We ran PBE+D3(BJ) on the (100) surface of Zn₂CaGe₂ in P4/nmm, tetragonal (d_slab = 8.5 Å) (remark: doubtful: it includes the strain energy of another functional's geometry) and found that its surface formation energy is 1.07 J/m2.

When the (100) surface of CuAu in Pmmn, orthorhombic (d_slab = 8.4 Å) is calculated with GGA-PBEsol, the mean distance to the closest neighbouring atom is 2.550 angstrom, the extent of the slab's atomic coordinates along the surface normal is 7.018 angstrom and the separation of the closest pair of atoms is 2.481 angstrom.

When neutral copper at an interstitial site (Cuᵢ) in ordered MoS₁.₅Te₀.₅ in P3m1, trigonal (24-atom simulation cell, with respect to the elemental phases) is calculated with vdW-DF (remark: doubtful: it includes the strain energy of another functional's geometry), the E_f is 2.19 eV.

When Ga2AlAs3 in Pm is calculated with PET-OMat-S (machine-learned potential), the polycrystalline transverse sound velocity is 2.933 km/s and the Debye temperature from elastic wave velocities is 336.9 K.